Calculated properties

Formula	Space group	Case	Method	Result
Y$_4$AsBiSb$_2$	Cmmm, #65	under biaxial strain of -1.2% in the (001) plane	DFT (PBEsol)	lowest zone-centre optic mode frequency (negative when imaginary) 64.10 cm-1
BaSrCu2S2F2	P4mm	-	r²SCAN+D4	lowest zone-centre optic mode frequency (negative when imaginary) 60.80 cm-1; mean electronic dielectric constant ε$_∞$ 5.021; n$_∞$ (orientational average) 2.241; extraordinary minus ordinary refractive index -0.343
WMoGe$_4$	Cmmm, #65	P = 6 GPa	HSE06 hybrid DFT	lowest zone-centre optic mode frequency (negative when imaginary) 139.1 cm-1
Al$_4$NiRh$_3$	P4/mmm, #123	-	HSE06 hybrid DFT	lowest zone-centre optic mode frequency (negative when imaginary) 98.83 cm-1
Al$_3$Cu$_2$	P$\bar{3}$m1, #164	[11$\bar{2}$0] axis strained by +2%, remaining dimensions unchanged	HSE06 hybrid DFT	lowest zone-centre optic mode frequency (negative when imaginary) 108.9 cm-1
AlGaSe$_2$	P$\bar{6}$m2, #187	using the GaAlTe$_2$ cell parameters	PET-OMAD-S+D3(BJ) (machine-learned potential)	lowest zone-centre optic mode frequency (negative when imaginary) -26.20 cm-1
ZnSiO$_3$	Amm2, #38	-	PBE0+SOC	lowest zone-centre optic mode frequency (negative when imaginary) 88.67 cm-1
Ga$_3$InPAs$_3$	Amm2, #38	-	GFN1-xTB (tight binding)	lowest zone-centre optic mode frequency (negative when imaginary) 21.55 cm-1
AgTi$_2$	I4/mmm, #139	[001] axis strained by -1.5%, remaining dimensions unchanged	HSE12s	lowest zone-centre optic mode frequency (negative when imaginary) 134.9 cm-1
Se$_5$S$_3$	P1, #1	-	r²SCAN+D3(BJ)	lowest zone-centre optic mode frequency (negative when imaginary) 27.08 cm-1
Co$_4$MnEr	F$\bar{4}$3m, #216	-	DFT (PBEsol)	lowest zone-centre optic mode frequency (negative when imaginary) 139.8 cm-1
AuNaRb$_2$O	P4/mmm, #123	-	DFT (PBEsol)	lowest zone-centre optic mode frequency (negative when imaginary) 16.00 cm-1